We ran DFT-PBE on GeSnPCl (R3m) (remark: doubtful: it includes the strain energy of another functional's geometry) and found that its formation energy is -0.2 eV per atom.
When InAsOF<sub>5</sub> (C2/m) is calculated with DFT-PBE (remark: doubtful: it includes the strain energy of another functional's geometry), the formation energy is -1.9 eV per atom.
We ran DFT-PBE on Sc2Fe21B6 (Fm-3m) and found that its formation energy is -0.2 eV per atom.
We ran rev-vdW-DF2 on AlB3N2As2 (Pmm2) and found that its formation energy is 0.0 eV per atom.
We ran RPBE on V2TaNbO8 (Imm2) (spins ferromagnetic) (remark: doubtful: it includes the strain energy of another functional's geometry) and found that its formation energy is -2.4 eV per atom.
We ran DFT (LDA) on MgSnO<sub>2</sub> (P2<sub>1</sub>/m) and found that its formation energy is -2.1 eV per atom.
When SrLaGaO4 (I4mm) is calculated with DFT-PBE, the formation energy is -2.7 eV per atom.
When TiZrBa<sub>2</sub>O<sub>6</sub> (P4mm) is calculated with DFT-r2SCAN, the formation energy is -3.6 eV per atom.
We ran DFT-r2SCAN on rhombohedral TiBaO<sub>3</sub> (R3m) and found that its formation energy is -3.4 eV per atom. Experiment gives TiBaO3 (P4mm) a formation enthalpy of -1659.8 kJ/mol (298 K).
When VNbTi<sub>2</sub>N<sub>4</sub> (C2/m) is calculated with PET-MAD-S 1.6 (machine-learned potential), the formation energy is -1.6 eV per atom.
We ran DFT-r2SCAN on Mg6SSe3Te2 (P3m1) and found that its formation energy is -1.3 eV per atom.
When ScB<sub>5</sub>N<sub>6</sub> (P3m1) is calculated with PBE+D3(BJ), the formation energy is -0.7 eV per atom.
When orthorhombic Ir2RuPtSi8 (#25) is calculated with DFT-r2SCAN, the formation energy is -0.5 eV per atom.
When BaCa2As2 (Cmc21) is calculated with DFT-PBE, the formation energy is -1.1 eV per atom.
We ran r2SCAN+rVV10 on GeSc<sub>2</sub>Se<sub>2</sub>Te<sub>2</sub> (R3m) (remark: doubtful: it includes the strain energy of another functional's geometry) and found that its formation energy is -0.5 eV per atom.
When MoSSe (P-6m2) is calculated with optB88-vdW (remark: doubtful: it includes the strain energy of another functional's geometry), the formation energy is -0.8 eV per atom.
We ran DFT-PBEsol on Nb<sub>2</sub>TaHfSi<sub>8</sub> (Imm2) and found that its formation energy is -0.5 eV per atom.
When Hg<sub>2</sub>MgS<sub>2</sub>Se (P3m1) is calculated with SevenNet-l3i5 (machine-learned potential), the formation energy is -0.5 eV per atom.
We ran RPBE on MgN<sub>2</sub> (I4/mmm) and found that its formation energy is 0.2 eV per atom.
When GeSi2O6 (C222) is calculated with DFT-PBEsol, the formation energy is -2.4 eV per atom.
We ran DFT-PBEsol on Pd2PSb2Cl (P21) and found that its formation energy is -0.4 eV per atom.
When InScS3 (P63/mmc) is calculated with DFT-PBEsol, the formation energy is -1.1 eV per atom.
We ran PBE+D3(BJ) on BaCuSnO4 (I4mm) and found that its formation energy is -1.4 eV per atom.
We ran DFT-PBEsol on SnHfSrBaO<sub>6</sub> (I-4) (remark: doubtful: it includes the strain energy of another functional's geometry) and found that its formation energy is -2.9 eV per atom.